DFT results

Crystal, Case, Functional, Remark, Adsorption energy before reaction (negative if bound) [eV], E_rxn (separated products vs. separated reactants) [eV], "E_rxn with the gaseous product still adsorbed, relative to the separated reactants [eV]", Product desorption energy [eV]
SiO2(10-10) face of α-quartz with a vicinal silanol density of 7.6 per nm², "reaction O-H* + SiH3(NiPr2) → O-SiH3* + HNiPr2 (first ligand exchange), slab model with a 1.31 nm² lateral cell", rev-vdW-DF2//r2SCAN+rVV10, not checked against measurements, -0.66, -0.59, -0.88, 0.29